DFT results

AgPd$_4$Ti$_3$ in Pmma, Zn replacing Pd (site 2 of 2), substitution level 1/16 by r²SCAN → substitution energy 0.65 eV